[r²SCAN-D4//ωB97X-D3(BJ)] the gas-phase dissociative ionization e⁻ + C2F3 → CF2⁺ + CF + 2 e⁻, parent molecule: trifluorovinyl radical (remark: not checked against measurements): thermochemical threshold energy at 0 K = 14.19 eV
[ωB97M-V//ωB97X-D3(BJ)] F⁻ formation from gaseous TaHF4 by electron-induced ion-pair dissociation, leaving TaHF3⁺ (remark: not checked against measurements): thermochemical threshold energy at 0 K = 10.36 eV
[ωB97M-V//ωB97X-D3(BJ)] the gas-phase dissociative electron attachment e⁻ + NiCl2(AsH3) → NiCl2⁻ + AsH3 (remark: not checked against measurements): thermochemical threshold energy at 0 K = -2.35 eV
[B2GP-PLYP-D3(BJ)//ωB97X-D3(BJ)] gas-phase ion-pair formation e⁻ + ScCp2 → ScCp⁺ + Cp⁻ + e⁻ (remark: not checked against measurements): thermochemical threshold energy at 0 K = 8.27 eV
[CCSD(T)//ωB97X-D3(BJ)] gas-phase dissociative ionization e⁻ + GeMeCl3 → GeMeCl2 + Cl⁺ + 2 e⁻ (remark: not checked against measurements): thermochemical threshold energy at 0 K = 16.97 eV
[CCSD(T)//ωB97X-D3(BJ)] CHFCN + F⁺ + 2e⁻ channel in the electron ionization of gas-phase CHF2CN, parent molecule: difluoroacetonitrile: thermochemical threshold energy at 0 K = 21.90 eV
[B2GP-PLYP-D3(BJ)//ωB97X-D3(BJ)] dissociative electron capture by gaseous GaClBr2 to give GaBr2⁻ and atomic chlorine (remark: not checked against measurements): thermochemical threshold energy at 0 K = 0.94 eV
[r²SCAN-D4//ωB97X-D3(BJ)] reaction In(OAc)3(g) + e⁻ → In(OAc)2⁻(g) + OAc(g) (remark: not checked against measurements): thermochemical threshold energy at 0 K = 1.31 eV
[PBE0-D3(BJ)//ωB97X-D3(BJ)] the gas-phase dissociative electron attachment e⁻ + SiFBr2I → SiBr2I⁻ + F (remark: not checked against measurements): thermochemical threshold energy at 0 K = 2.99 eV
[PBE0-D3(BJ)//ωB97X-D3(BJ)] Br⁻ formation from gaseous AlBr3(C2H4) by electron-induced ion-pair dissociation, leaving AlBr2(C2H4)⁺ (remark: not checked against measurements): thermochemical threshold energy at 0 K = 7.46 eV
[ωB97M-V//ωB97X-D3(BJ)] gas-phase dissociative electron attachment e⁻ + SeH(tBu) → Se(tBu)⁻ + H (remark: not checked against measurements): thermochemical threshold energy at 0 K = 1.34 eV
[B2GP-PLYP-D3(BJ)//ωB97X-D3(BJ)] gas-phase ion-pair formation e⁻ + ScH(NHMe)2 → ScH(NHMe)⁻ + NHMe⁺ (rearranged) + e⁻ (remark: not checked against measurements): thermochemical threshold energy at 0 K = 9.46 eV
[ωB97M-V//ωB97X-D3(BJ)] F⁻ formation from gaseous MoF2Cl4 by electron-induced ion-pair dissociation, leaving MoFCl4⁺ (remark: not checked against measurements): thermochemical threshold energy at 0 K = 8.85 eV
[PBE0-D3(BJ)//ωB97X-D3(BJ)] gas-phase ion-pair formation e⁻ + GeH2(OH) → GeH2⁺ (as loosely held pieces) + OH⁻ + e⁻ (remark: not checked against measurements): thermochemical threshold energy at 0 K = 10.39 eV
[ωB97M-V//ωB97X-D3(BJ)] gas-phase dissociative ionization e⁻ + LaMeCl2 → LaCl2⁺ + CH3 + 2 e⁻ (remark: not checked against measurements): thermochemical threshold energy at 0 K = 8.72 eV
[B2GP-PLYP-D3(BJ)//ωB97X-D3(BJ)] dissociation of an isolated SbH2(NH2) molecule into SbH(NH2) and H⁻ upon capture of a free electron (remark: not checked against measurements): thermochemical threshold energy at 0 K = 2.09 eV
[CCSD(T)//ωB97X-D3(BJ)] reaction Mo(OH)2(g) + e⁻ → Mo(OH)⁺(g) + OH⁻(g) + e⁻ (remark: not checked against measurements): thermochemical threshold energy at 0 K = 10.13 eV
[ωB97M-V//ωB97X-D3(BJ)] gas-phase dissociative electron attachment e⁻ + HfCpBr3 → HfCpBr2 + Br⁻ (remark: not checked against measurements): thermochemical threshold energy at 0 K = 1.04 eV
[PBE0-D3(BJ)//ωB97X-D3(BJ)] e + GeF4(THF) → GeF4⁻ + THF (dissociative attachment, gas phase), thf: tetrahydrofuran (remark: not checked against measurements): thermochemical threshold energy at 0 K = -0.96 eV
[r²SCAN-D4//ωB97X-D3(BJ)] ion-pair process e⁻ + Se(CF3)Cl → [SeCl]⁻ + [CF3]⁺ + e⁻ (gas phase) (remark: not checked against measurements): thermochemical threshold energy at 0 K = 9.15 eV
[PBE0-D3(BJ)//ωB97X-D3(BJ)] CoBr + O⁺ + 2e⁻ channel in the electron ionization of gas-phase CoOBr (remark: not checked against measurements): thermochemical threshold energy at 0 K = 17.91 eV
[PBE0-D3(BJ)//ωB97X-D3(BJ)] gas-phase dissociative ionization e⁻ + SiMe2(vinyl) → SiMe2⁺ + C2H3 + 2 e⁻ (remark: not checked against measurements): thermochemical threshold energy at 0 K = 10.82 eV
[r²SCAN-D4//ωB97X-D3(BJ)] IrCl + Cl⁺ + 2e⁻ channel in the electron ionization of gas-phase IrCl2 (remark: not checked against measurements): thermochemical threshold energy at 0 K = 17.21 eV
[CCSD(T)//ωB97X-D3(BJ)] F⁻ formation from gaseous CH3CF2 by electron-induced ion-pair dissociation, leaving CH3CF⁺, parent molecule: 1,1-difluoroethyl radical (remark: not checked against measurements): thermochemical threshold energy at 0 K = 10.28 eV
[CCSD(T)//ωB97X-D3(BJ)] EI fragmentation AlCl3(C2H4) + e⁻ → [C2H4]⁺ + AlCl3 + 2e⁻ (gas phase) (remark: not checked against measurements): thermochemical threshold energy at 0 K = 10.97 eV
[ωB97M-V//ωB97X-D3(BJ)] gas-phase EI fragmentation LuH3 + e⁻ → [LuH2]⁺ + H + 2e⁻ (remark: not checked against measurements): thermochemical threshold energy at 0 K = 9.53 eV
[r²SCAN-D4//ωB97X-D3(BJ)] gas-phase dissociative ionization e⁻ + As(OEt) → As + OEt⁺ (rearranged) + 2 e⁻ (remark: not checked against measurements): thermochemical threshold energy at 0 K = 9.08 eV
[CCSD(T)//ωB97X-D3(BJ)] gas-phase dissociative ionization e⁻ + AlH(NMe2)2 → Al(NMe2)2 + H⁺ + 2 e⁻ (remark: not checked against measurements): thermochemical threshold energy at 0 K = 17.31 eV
[B2GP-PLYP-D3(BJ)//ωB97X-D3(BJ)] reaction SnH(NH2)(g) + e⁻ → SnH⁻(g) + NH2(g) (remark: not checked against measurements): thermochemical threshold energy at 0 K = 2.10 eV
[PBE0-D3(BJ)//ωB97X-D3(BJ)] gas-phase reaction e + Ni(OH) → Ni⁺ + OH + 2e (remark: not checked against measurements; the double hybrid and the other functionals disagree): thermochemical threshold energy at 0 K = 11.06 eV
[PBE0-D3(BJ)//ωB97X-D3(BJ)] dissociation of an isolated GeF2Cl2 molecule into GeF2Cl and Cl⁻ upon capture of a free electron (remark: not checked against measurements): thermochemical threshold energy at 0 K = 0.34 eV
[CCSD(T)//ωB97X-D3(BJ)] Si(NCO) + H⁺ + 2e⁻ channel in the electron ionization of gas-phase SiH(NCO) (remark: not checked against measurements): thermochemical threshold energy at 0 K = 16.72 eV